We ran MS0 on Ag4In4S6TeSe (space group P1, triclinic) and found that its CBM effective mass is 0.10 m₀. We ran PBEsol on Cs2PbZn2S4 (space group C2/m) (+1.6% biaxial strain in the (001) plane) and found that its CBM effective mass is 0.47 m₀. When TaCl3Br (space group C2/m, monoclinic) is calculated with HSE06+D3(BJ), the CBM effective mass is 1.91 m₀. When Ba2Sr2Se3Te (space group I4/mmm, tetragonal) (4 GPa) is calculated with PBEsol, the CBM effective mass is 0.33 m₀. When MgZn3Hg2Te6 (space group C2, monoclinic) ((001) biaxial strain, ε = +0.8%) is calculated with r²SCAN, the CBM effective mass is 0.09 m₀. We ran r²SCAN+D3(BJ) on 1T-HfSe2 (space group P-3m1, trigonal) (under uniaxial strain of +4.5% in the [1-100] direction) and found that its CBM effective mass is 0.48 m₀. We ran PBEsol on C4H7I2NTe2 (space group Cc, monoclinic) (uniaxial ε_[001] = +3.6%, ε_⊥ = 0) (remark: doubtful) and found that its CBM effective mass is 2.04 m₀. We ran r²SCAN on Sr2ZrPbO6 (space group Pmma, orthorhombic) and found that its CBM effective mass is 0.41 m₀. We ran TASK on NiAs-type MgTe (space group P63/mmc) (+4.5% biaxial strain in the (0001) plane, other dimensions held) and found that its CBM effective mass is 0.32 m₀. We ran r²SCAN on Na2SiSe3 (space group P21/c) and found that its CBM effective mass is 0.79 m₀. When FeN3O3Br (space group P63mc, hexagonal) (3 GPa) is calculated with vdW-DF-C09 (remark: doubtful), the CBM effective mass is 4.71 m₀. We ran WC on KNaSe (space group P4/nmm) and found that its CBM effective mass is 0.24 m₀.